orthorhombic NbB₄ [Immm, No. 71] by PBEsol → bulk modulus B 255 GPa
monoclinic Co₄PtNi₅ [C2/m, No. 12] by SevenNet-0 (machine-learned potential) → lowest q = 0 optical phonon frequency ν_opt (minus sign if imaginary) 87.78 cm⁻¹
orthorhombic Al₂In₂PAsSb₂ [Amm2, No. 38] by r2SCAN50 → calculated E_gap 2.8 eV
orthorhombic ScMn₂B₆ [Immm, No. 71], ISPIN = 1 by WC (remark: doubtful: it includes the strain energy of another functional's geometry) → energy relative to the FM-initialized state -16.95 meV per Mn atom
tetragonal Ca₃Fe₂O₅Br₂ [I4/mmm, No. 139], -3% (001) biaxial strain by rev-vdW-DF2 → atomic volume 15 Å^3/atom
NaLi2AcP2 [P-3m1], +1.6% uniaxial strain along [0001] by HSE12 → calculated direct band gap 2.066 eV, median optical transition energy 5.001 eV
NaGaSe2 [Ibam] by PET-OMat-S+D3(BJ) (machine-learned potential) → formation energy per atom -0.9 eV atom⁻¹
monoclinic C₂HCl₅ [P2₁/c, No. 14] by HSE06+D3 → calculated direct band gap 6.508 eV